DFT results

Within DFT-LDA, the (110) MnCo2Ni surface (#25) (8.2 Å thin film) is found to have a work function of 5.07 eV. A sheet of W2S3Se (Pm) (1 layer) was studied in PET-OMat-S+D3(BJ) (machine-learned potential), where its cleavage energy equals 0.51 J/m². Pb3CdZnSe5 (Cm) was studied in GGA-PBE, where its energy of formation equals -0.50 eV per atom. Within GGA-PBEsol, a (110)-cut slab of FePt (approx. thickness: 11 Å, orientation: {100} (parent cubic basis)) is found to have a density of states within about 0.2 eV of the Fermi level of 0.889 states/eV per atom and a largest spin moment on one atom of 3.055 μB. Within DFT-LDA, a two-dimensional structure of FePSe3 (#148) (3L) (remark: doubtful) is found to have a work function of 5.04 eV. Within GGA-PBEsol, a two-dimensional structure of MoTeSe is found to have a density of states within about 0.4 eV of the Fermi level of 0.270 states/eV per atom and an energy of mixing from MoTe2 and MoSe2 as such sheets of -46.80 meV/atom. Within GGA-PBE, a substitutional chlorine impurity at the oxygen site in LiCuAg6O4 (#5) (1 in every 8 substituted) (remark: doubtful) is found to have a substitution energy of 0.82 eV. Within revPBE, the (11-20) InBP2 surface (#160) (7.4 Å thin film) is found to have an electron affinity of 4.28 eV. Al2SeS (#160) was studied in PBE+D3(BJ), where its energy of formation equals -0.78 eV per atom. Within GGA-PBE, the (001) surface of rock-salt NbC (Fm-3m) (13.4 Å film) is found to have a surface energy of 1.37 J/m². Experiment gives NbC (Fm-3m) a mean surface energy of 2.35 J/m². The (111) surface of fluorite-type CoSi2 (Fm-3m) (6.2 Å film) was studied in GGA-PBEsol, where its mean distance to the nearest neighbour equals 2.275 Å, its distance between the film's outermost nuclei equals 4.413 Å and its shortest distance between two atoms equals 2.269 Å. The (10-10) surface of Mg5Au (R32) (4.6 Å film) was studied in GGA-PBE, where its work function equals 3.53 eV. the (110) TiNiCu surface (#107) (10.8 Å thin film) was studied in DFT-LDA, where its mean distance to the nearest neighbour equals 2.426 Å, its distance between the film's outermost nuclei equals 8.728 Å and its shortest distance between two atoms equals 2.332 Å. A substitutional arsenic impurity at the selenium site (next to 2 Sn and 1 Zr) in ZrSnS2Se2 (#6) (1 in every 8 substituted) was studied in PBE+D3(BJ) (remark: doubtful), where its net spin moment of the cell equals 0.184 μB and its largest spin moment on one atom equals 0.043 μB. A substitutional phosphorus impurity at the oxygen site (site 2 of 3) in Al2O3 (#160) (1 in every 21 substituted) was studied in MACE-MPA-0 (machine-learned potential), where its substitution energy equals 8.76 eV. Within GGA-PBE, a (001)-cut slab of Sc2AlN3 (approximately 13 Å thick, with Ga on the outermost Sc sites) is found to have a mean distance to the nearest neighbour of 2.027 Å, a height between the outermost atoms of 10.50 Å and a distance from a replaced site to the nearest atom of the rest of the film of 1.984 Å. Within MACE-MPA-0+D3(BJ) (machine-learned potential), BaSrHfZrO6 (#129) (remark: doubtful: the cell and its end members may not have kept one structure) is found to have an energy of mixing from BaSrHf2O6 and BaSrZr2O6 in the P4/mmm structure of 0.508 meV/atom. A (100) film of Pt3Au2Cu (about 9 Å thick (on the ordered crystal's own axes), with Ni for the outermost Au) was studied in revPBE, where its calculated band gap equals 0.00 eV. Within r²SCAN, the (11-20) PtAg3Cu4 surface (#160) (6.8 Å thin film) is found to have a density of states within about 0.2 eV of the Fermi level of 0.292 states/eV per atom. Within r²SCAN, the (010) TiVSi4 surface (#11) (7.1 Å thin film) is found to have a density of states within about 0.2 eV of the Fermi level of 0.502 states/eV per atom. Within r²SCAN, a substitutional lanthanum impurity at the thorium site in ThSbTe (#129) (1 in every 8 substituted) is found to have a density of states within about 0.4 eV of the Fermi level of 0.383 states/eV per atom. the (001) LiCoAs surface (#129) (18.2 Å thin film) was studied in GGA-PBE (remark: doubtful: it includes the strain energy of another functional's geometry), where its surface energy equals 0.37 J/m². Within GGA-PBE, HfZr3O8 (I-42m) is found to have a highest zone-centre vibration of the computed cell of 684.9 cm⁻¹ and an energy of mixing from HfO2 and ZrO2 in the P42/nmc structure of 0.221 meV/atom. MgCdZn2O4 (#121) was studied in GGA-PBEsol, where its volume equals 12.8 Å³ per atom.